Calculated properties

r²SCAN run on Cd₂AsBr (space group P4̄m2) finished: computed minimum vertical gap between the valence and conduction bands = 0.97 eV
r²SCAN+U run on Sr₄Fe₂O₇ (space group C2/m) finished: mass per unit volume = 5.15 g/cm^3
r²SCAN run on Mg₂S₅ (space group Pc) finished: mass per unit volume = 2.54 g/cm^3, cohesive energy (E_coh) = 3.36 eV/atom
r²SCAN run on VFeP (space group Pnma) finished: elastic shear modulus = 138 GPa, elastic modulus = 345 GPa